First-principles data

A C atom (in C2H6N; bonded to 3 H and N; one of 2 alike) of the adsorbed product of the step SiH(NMe2)3 → SiH(NMe2)2* + NMe2* on bare m-HfO₂(1̄11) surface (coverage 0.76 per nm²) was studied in PBEsol ΔSCF on r2SCAN+rVV10 geometries (remark: its lab check passed, but had no case like this; the product may have lower forms), where its C 1s binding energy (referenced to the vacuum level of the adsorbate-free surface, calibrated to one measured line) equals 290.04 eV.
Within ωB97M-V/SMD//B3LYP-D4, the third transition state in the aqueous cleavage of the Si-O bond of SiF3-OGa(OH)2(H2O) (a cluster model of a silicate of Ga) by HF2⁻ (3 further explicit waters, etchant at 1 mol/L, associative path; at this point: Si-F forms and H transfer) is found to have a Si–O(leaving group) Wiberg bond index of 0.57, an IAO atomic charge at the Si centre of 2.06 e, an IAO charge q(O) of the leaving atom of -0.84 e and a Wiberg bond index (WBI) for the incipient Si–F bond of 0.06.
An O atom (bonded to 3 Ga; 3.71 Å from the defect) at interstitial H (charge +1; as a hydroxyl; nearest metals Ga at 2.3 Å, Ga at 2.6 Å, Ga at 2.8 Å, Ga at 2.8 Å and Ga at 2.8 Å) in amorphous indium gallium oxide with an atomic In:Ga ratio of 1:5 was studied in r2SCAN meta-GGA (remark: not checked against measurements; a learned potential made the glass; without the cell's charged background, about 0.2 eV higher per unit of positive charge; with the core hole its sign may differ), where its initial-state O 1s core-level binding energy shift relative to the O average in the defect-free film equals 0.17 eV and its defect-induced initial-state shift in the O 1s binding energy of the same atom equals 0.34 eV.
Within r2SCAN-D4/SMD//B3LYP-D4, acid hydrolysis of the Hf–N bond by aqueous H₃O⁺ in the HfF₃-NH₂ cluster model of an oxidized hafnium nitride surface (3 further explicit waters, etchant at 1 mol/L, hydrolysis) (remark: this method missed its lab check; includes the metal's uptake of water; the metal may hold too few waters) is found to have a Gibbs free energy of association of the separated reactants into the reactant complex at 25 °C of -161.5 kJ/mol, a ΔG(TS) relative to separated reactants (Hf–N bond breaking, H transfer, 25 °C) of -116.0 kJ/mol and a relative free energy of the product complex (PC) at 25 °C, with the sum of the isolated reactants set to zero of -179.5 kJ/mol.